crystal & symmetry & functional & result \\
\hline
TaIr & P4/mmm & DFT (r2SCAN) & magnetic moment 0.00 μB per atom \\
Mn2MoO6 & P312 & r²SCAN+U & formation energy -1.93 eV per atom \\
In2SiSe5 & P-1 & r²SCAN+rVV10 & density 4.84 g/cm³; energy above competing phases 1 meV/atom; cohesive energy 3.56 eV/atom \\
Ti4MoOs3 & Im-3m & derived from VASP (r²SCAN) and from the RPA on formation and cohesion (on r²SCAN's orbitals) & disagreement between the RPA's formation energy and the functional's 0.10 eV per atom \\
Co2Ni4Si3 & Amm2 & DFT (r2SCAN) & magnetic moment 0.00 μB per atom \\
BaMnFe3ScO8 & P3 & r²SCAN+U & largest atomic moment 3.83 μB; magnetisation 0.00 T; lead of parallel spins over the best other order -258 meV per magnetic atom \\
TiNbMnNi & F-43m & DFT (r2SCAN) & density 7.65 g/cm³; cohesive energy 4.86 eV/atom; states at Fermi level 0.544 per eV per atom \\
Ti4Mn2InSn & P-4m2 & DFT (r2SCAN) & largest atomic moment 3.52 μB; magnetisation 0.07 T; size of the spin polarisation at Fermi level 75 % \\
Pd5Te & P6322 & DFT-PBEsol & volume 15.5 Å³ per atom \\
CaIrSb & Pnma & DFT (r2SCAN) & bulk modulus 102 GPa \\
Li4IrO4 & I4/m & r²SCANh & volume 10.4 Å³ per atom \\
Ti2Cr2GaC3 & P63/mmc & DFT-PBEsol & calculated band gap 0.00 eV \\
Sc2Sn3N4 & R-3m & r²SCAN+rVV10 & formation energy -0.81 eV per atom \\
Al2HfN3 & P63/mmc & DFT (r2SCAN) & volume 11.1 Å³ per atom \\
InHfSbS5 & P21/m & r²SCAN+rVV10 & density 5.05 g/cm³; cohesive energy 4.44 eV/atom \\
Sc4CS5 & P-1 & DFT (r2SCAN) & calculated least direct gap 0.31 eV \\